Sb2ScBiSe3Te3 in No. 6 by r²SCAN+D3(BJ) -> mixing energy relative to Sb2Sc2Se3Te3 and Sb2Bi2Se3Te3 in the R3m structure -1.850 meV/atom
Sb4Sc3BiSe6Te6 in No. 6 by MS0 (remark: doubtful: it includes the strain energy of another functional's geometry) -> mixing energy relative to Sb2Sc2Se3Te3 and Sb2Bi2Se3Te3 in the R3m structure 12.66 meV/atom